Computed values

According to r2SCAN, Pb(Ti) (8-fold site) in Ti5Sn3 (space group P63/mcm, hexagonal) (site fraction 1/20) has an a of 8.112 angstrom, a cell length c of 5.458 angstrom, a mean distance between the dopant and its 8 nearest neighbours of 2.918 angstrom and a change in cell volume per atom of 2.402 %.